Calculated properties

| Crystal | Symmetry | System | Theory | Remark | Hole conductivity effective mass (directional harmonic mean) [m₀] |
|---|---|---|---|---|---|
| TiHfPb₂O₆ | Pmm2 | - | DFT-PBE | doubtful | 0.553 |
| ZnGaInO₄ | R3m | +3% uniaxial strain along [0001] | DFT-PBEsol | doubtful | 0.970 |